Simulation summary

At the r2SCAN meta-GGA level, Zr2TiPd4Sb4 (zirconium titanium palladium antimonide) (space group I-42m, #121) shows a vibrational free energy (50 K) of 28 meV/atom, a vibrational free energy (100 K) of 24 meV/atom, a vibrational free energy (200 K) of 4 meV/atom, a vibrational free energy (298 K) of -27 meV/atom, a vibrational free energy (600 K) of -167 meV/atom and a vibrational free energy (1000 K) of -411 meV/atom.
At the r2SCAN meta-GGA level, BaGe4O9 (barium tetragermanate) (space group P321, #150) (calculated at 600 K) shows a median speed (heat carriers along the best direction) of 1.7 km/s and a median lifetime (heat carriers along the best direction) of 2.9 ps.